Computed values

Calculations on Mg3 Ni5 Pt1 (P6₃22) with r²SCAN yield a ρ of 7.71 g cm⁻³, an E_hull (compound itself excluded from the hull) of 32 meV per atom, an atomisation energy per atom of 4.07 eV atom⁻¹ and a total density of states (TDOS) at EF of 0.71 per eV per atom.

With r²SCAN, we obtain for Li1 Nd3 O8 Sr1 Ti1 (Cm) a ρ of 6.42 g cm⁻³ and an E_hull (compound itself excluded from the hull) of 39 meV per atom.

Calculations on Ca2 Fe2 La1 Na1 O9 Te1 (P2₁) with r²SCAN yield a ρ of 4.63 g cm⁻³, an E_hull (compound itself excluded from the hull) of 77 meV per atom and an atomisation energy per atom of 5.23 eV atom⁻¹.

Calculations on SrSnAs (P4/nmm) with GGA-PBEsol yield a ρ of 5.33 g cm⁻³, an E_hull (compound itself excluded from the hull) of -2 meV per atom and a total density of states (TDOS) at EF of 0.30 per eV per atom.

With r²SCAN, we obtain for Au1 C8 Pt1 Sr2 (P-6m2) a ρ of 6.01 g cm⁻³, an E_hull (compound itself excluded from the hull) of 33 meV per atom, an atomisation energy per atom of 6.39 eV atom⁻¹ and a total density of states (TDOS) at EF of 0.26 per eV per atom.

Calculations on B2 CoGa (Pm-3m) with r²SCAN yield a ρ of 9.17 g cm⁻³, an atomisation energy per atom of 3.97 eV atom⁻¹ and a total density of states (TDOS) at EF of 0.313 per eV per atom.

With r²SCAN, we obtain for Co3 Th1 (Pnma) a ρ of 10.34 g cm⁻³, an E_hull (compound itself excluded from the hull) of 90 meV per atom, an atomisation energy per atom of 5.04 eV atom⁻¹ and a total density of states (TDOS) at EF of 0.81 per eV per atom.

Calculations on WOTe7Cl5 (Pcca) with r²SCAN+rVV10 yield a ρ of 5.11 g cm⁻³, an E_hull (compound itself excluded from the hull) of 8 meV per atom and an atomisation energy per atom of 3.21 eV atom⁻¹.

Calculations on O5 Ti1 W1 (P2₁) with GGA-PBEsol yield a ρ of 6.34 g cm⁻³ and an E_hull (compound itself excluded from the hull) of 124 meV per atom.

With r²SCAN, we obtain for C2 Na6 O7 (R-3) a ρ of 2.32 g cm⁻³, an E_hull (compound itself excluded from the hull) of 63 meV per atom and an atomisation energy per atom of 4.48 eV atom⁻¹.

With r²SCAN+rVV10, we obtain for KSc3O5 (C2/m) a ρ of 3.46 g cm⁻³, an E_hull (compound itself excluded from the hull) of 40 meV per atom and an atomisation energy per atom of 6.60 eV atom⁻¹.

With r²SCAN, we obtain for Be3 Ni9 Si4 (Pm-3m) a ρ of 6.95 g cm⁻³, an E_hull (compound itself excluded from the hull) of 35 meV per atom, an atomisation energy per atom of 4.98 eV atom⁻¹ and a total density of states (TDOS) at EF of 0.48 per eV per atom.

Calculations on Heusler Rh2MnSn (Fm-3m) with r²SCAN yield a ρ of 10.31 g cm⁻³, an E_hull (compound itself excluded from the hull) of -82 meV per atom, an atomisation energy per atom of 4.94 eV atom⁻¹ and a total density of states (TDOS) at EF of 0.29 per eV per atom.

Calculations on Cu2HfI6 (P21/c) with r²SCAN+rVV10 yield a ρ of 5.52 g cm⁻³, an E_hull (compound itself excluded from the hull) of 40 meV per atom and an atomisation energy per atom of 3.24 eV atom⁻¹.

Calculations on N2 Th1 Ti1 (Cmcm) with r²SCAN yield a ρ of 8.61 g cm⁻³, an E_hull (compound itself excluded from the hull) of 214 meV per atom, an atomisation energy per atom of 6.67 eV atom⁻¹ and a total density of states (TDOS) at EF of 0.39 per eV per atom.

Calculations on Co2O3 (R-3c) with r²SCAN+U yield a ρ of 6.49 g cm⁻³ and an E_hull (compound itself excluded from the hull) of 44 meV per atom. In the lab, Co2O3 (hexagonal) shows a density of 5.18 g/cm³.